Crystal  Symmetry  Case  Method  Remark  Result
rhombohedral ThMn<sub>3</sub>NiP<sub>12</sub>  R-3  double counting: fixed, bands: r2scan, kelvin: 600  r2SCAN+DMFT at 600 K with a fixed double counting, paramagnetic, with an assumed rate for phonons  with mostly assumed scattering  resistivity at 600 K by DMFT 329 μΩ cm; Seebeck coefficient at 600 K by DMFT 103 μV/K
orthorhombic ScCo<sub>2</sub>In  Pmma  double counting: fixed, bands: r2scan, kelvin: 600  r2SCAN+DMFT at 600 K with a fixed double counting, paramagnetic, with an assumed rate for phonons  with mostly assumed scattering  resistivity at 600 K by DMFT 71 μΩ cm
tau-boride Ta<sub>2</sub>Co<sub>21</sub>B<sub>6</sub>  -  double counting: fixed, bands: r2scan, kelvin: 600  r2SCAN+DMFT at 600 K with a fixed double counting, paramagnetic, with an assumed rate for phonons  -  resistivity at 600 K by DMFT 88 μΩ cm
tetragonal Mn<sub>4</sub>FeS<sub>5</sub>  P4/nmm  double counting: fixed, bands: r2scan, kelvin: 600  r2SCAN+DMFT at 600 K with a fixed double counting, paramagnetic, with an assumed rate for phonons  -  resistivity at 600 K by DMFT 798 μΩ cm; paramagnet's Seebeck coefficient at 600 K by DMFT 57 μV/K
monoclinic CsK<sub>2</sub>Fe<sub>8</sub>Te<sub>8</sub>  Cm  -  r2SCAN+DMFT at 600 K with a fixed double counting, paramagnetic, with an assumed rate for phonons  -  resistivity at 600 K by DMFT 1070 μΩ cm; paramagnet's Seebeck coefficient at 600 K by DMFT -12 μV/K
Ta4Co25  I-43m  -  r2SCAN+DMFT at 600 K with a fixed double counting, paramagnetic, with an assumed rate for phonons  -  resistivity at 600 K by DMFT 85 μΩ cm
tetragonal Ruddlesden–Popper La4310  -  -  r2SCAN+DMFT at 600 K, paramagnetic, with an assumed rate for phonons  -  resistivity at 600 K by DMFT 426 μΩ cm; Seebeck coefficient at 600 K by DMFT -17 μV/K
rhombohedral Mn<sub>2</sub>Co<sub>4</sub>AlSn  R-3m  double counting: fixed, bands: r2scan, kelvin: 600  r2SCAN+DMFT at 600 K with a fixed double counting, paramagnetic, with an assumed rate for phonons  -  resistivity at 600 K by DMFT 200 μΩ cm; paramagnet's Seebeck coefficient at 600 K by DMFT -6 μV/K
cubic NaFe<sub>4</sub>P<sub>12</sub>  Im-3  double counting: fixed, bands: r2scan, kelvin: 600  r2SCAN+DMFT at 600 K with a fixed double counting, paramagnetic, with an assumed rate for phonons  -  resistivity at 600 K by DMFT 206 μΩ cm
rhombohedral Hf<sub>2</sub>Co<sub>3</sub>Ni  R-3m  double counting: fixed, bands: r2scan, kelvin: 600  r2SCAN+DMFT at 600 K with a fixed double counting, paramagnetic, with an assumed rate for phonons  with mostly assumed scattering  resistivity at 600 K by DMFT 52 μΩ cm; Seebeck coefficient at 600 K by DMFT -25 μV/K
tetragonal diiron boride  -  -  r2SCAN+DMFT at 600 K with a fixed double counting, paramagnetic, with an assumed rate for phonons  -  resistivity at 600 K by DMFT 68 μΩ cm
tetragonal Mo<sub>2</sub>MnB<sub>2</sub>  P4/mbm  double counting: fixed, bands: r2scan, kelvin: 600  r2SCAN+DMFT at 600 K with a fixed double counting, paramagnetic, with an assumed rate for phonons  -  resistivity at 600 K by DMFT 87 μΩ cm; paramagnet's Seebeck coefficient at 600 K by DMFT -4 μV/K
BaRu4O8  I4/m  double counting: following, bands: r2scan, kelvin: 600  r2SCAN+DMFT at 600 K, paramagnetic, with an assumed rate for phonons  with mostly assumed scattering  resistivity at 600 K by DMFT 286 μΩ cm; Seebeck coefficient at 600 K by DMFT 0.0 μV/K
tetragonal V<sub>7</sub>Fe<sub>17</sub>Ga<sub>4</sub>Al<sub>4</sub>  I4/mmm  double counting: fixed, bands: r2scan, kelvin: 600  r2SCAN+DMFT at 600 K with a fixed double counting, paramagnetic, with an assumed rate for phonons  -  resistivity at 600 K by DMFT 1090 μΩ cm
antiperovskite Mn3HgN  Pm-3m  double counting: fixed, bands: r2scan, kelvin: 600  r2SCAN+DMFT at 600 K with a fixed double counting, paramagnetic, with an assumed rate for phonons  -  resistivity at 600 K by DMFT 231 μΩ cm; paramagnet's Seebeck coefficient at 600 K by DMFT -1 μV/K
FePd4  I4/m  -  r2SCAN+DMFT at 600 K with a fixed double counting, paramagnetic, with an assumed rate for phonons  -  resistivity at 600 K by DMFT 79 μΩ cm
orthorhombic CoZn  C222<sub>1</sub>  double counting: fixed, bands: r2scan, kelvin: 600  r2SCAN+DMFT at 600 K with a fixed double counting, paramagnetic, with an assumed rate for phonons  -  resistivity at 600 K by DMFT 145 μΩ cm
cubic Fe<sub>2</sub>VGe  Fm-3m  double counting: fixed, bands: r2scan, kelvin: 600  r2SCAN+DMFT at 600 K with a fixed double counting, paramagnetic, with an assumed rate for phonons  -  resistivity at 600 K by DMFT 202 μΩ cm
hexagonal Mn<sub>4</sub>Fe<sub>3</sub>  P6/mmm  double counting: fixed, bands: r2scan, kelvin: 600  r2SCAN+DMFT at 600 K with a fixed double counting, paramagnetic, with an assumed rate for phonons  -  resistivity at 600 K by DMFT 102 μΩ cm; Seebeck coefficient at 600 K by DMFT -7 μV/K
tetragonal FeZn  P4/mmm  double counting: fixed, bands: r2scan, kelvin: 600  r2SCAN+DMFT at 600 K with a fixed double counting, paramagnetic, with an assumed rate for phonons  -  resistivity at 600 K by DMFT 111 μΩ cm; paramagnet's Seebeck coefficient at 600 K by DMFT -4 μV/K
orthorhombic CaMnB<sub>4</sub>  Pbam  double counting: fixed, bands: r2scan, kelvin: 600  r2SCAN+DMFT at 600 K with a fixed double counting, paramagnetic, with an assumed rate for phonons  -  resistivity at 600 K by DMFT 430 μΩ cm